First-principles data

H2S adsorbed on amorphous SiO2 with 4.1 OH per nm² (coverage 0.69 per nm², intact) was studied in r2SCAN+rVV10 (remark: one small patch, and a learned potential made the glass; the surface is metastable, as it has a lower form), where its q_ads (Bader, net) equals 0.05 e and its E_vac(after adsorption) − E_vac(before adsorption) equals 0.13 eV.
TiCl4 on GaN(0001) carrying Cl at a 3:4 ratio to the top Ga atoms (associative (non-dissociative) adsorption at 0.95 nm⁻²) was studied in r2SCAN+rVV10 (remark: the slab has an unscreened polarization field), where its q_ads (Bader, net) equals 0.00 e and its E_vac(after adsorption) − E_vac(before adsorption) equals 0.00 eV.
Ru(CH2CHCHCH2)(PhEt) adsorbed on Ru(0001) precovered with 3.8 NH per nm² (1.59 nm² cell, PhEt: ethylbenzene) was studied in rev-vdW-DF2, where its total net Bader charge summed over the adsorbate atoms equals -0.45 e, its change in surface work function after adsorption equals -0.59 eV and its highest harmonic wavenumber of the adsorbate equals 3090 cm⁻¹.
GaEt3 adsorbed on bare RuAl(110) (coverage 1.00 per nm², intact) was studied in r2SCAN+rVV10 (remark: partly dissociated, with a bond stretched by over 18%; at best metastable, as a reacted form is lower in r2SCAN+rVV10), where its q_ads (Bader, net) equals -0.37 e and its Φ(with adsorbate) − Φ(without adsorbate) equals -0.84 eV.
Within r2SCAN+rVV10, hexafluorobutadiene adsorbed on bare Ge(100), with buckled dimers (p(2×2)) (associative (non-dissociative) adsorption at 0.78 nm⁻²) is found to have a q_ads (Bader, net) of -0.89 e and an E_vac(after adsorption) − E_vac(before adsorption) of 0.52 eV.
Within rev-vdW-DF2, SiCH2CHCH2 adsorbed on Co/Si-terminated CoSi2(110) is found to have a total net Bader charge summed over the adsorbate atoms of 0.13 e, a work function shift on adsorption at 1 adsorbate per 1.21 nm² of -0.66 eV and a highest harmonic wavenumber of the adsorbate of 3110 cm⁻¹.
Zr(CH3)2Cp adsorbed on Si-terminated ZrSi2(021) (axes c < a < b) was studied in rev-vdW-DF2, where its total net Bader charge summed over the adsorbate atoms equals 0.03 e, its work function shift on adsorption at 1 adsorbate per 0.92 nm² equals -0.99 eV and its highest harmonic wavenumber of the adsorbate equals 3153 cm⁻¹.
cyclic C(CH)CHCHCHCHCH adsorbed on the Mo(110) surface was studied in rev-vdW-DF2, where its total net Bader charge summed over the adsorbate atoms equals -1.59 e, its work function shift on adsorption at 1 adsorbate per 1.12 nm² equals -0.57 eV and its highest harmonic wavenumber of the adsorbate equals 3078 cm⁻¹.